Task: estimate the r2SCAN+rVV10 shifted to the HSE06 gap result for CuC8H16S4I in I4.
Answer: onset of direct absorption at 1 per μm 4.04 eV, calculated onset above band gap 0.13 eV, onset of direct absorption at 10 per μm 5.41 eV, direct absorption at 589 nm 0.00 per μm and efficiency of an ideal solar cell 0.5 μm thick by direct absorption 0.0 %

Task: estimate the DFT-r2SCAN result for CaMg$_{6}$Zr in P$\bar{6}$m2.
Answer: mean Bader charge (Ca) 1.16 e, mean Bader charge (Mg) 0.52 e and mean Bader charge (Zr) -4.25 e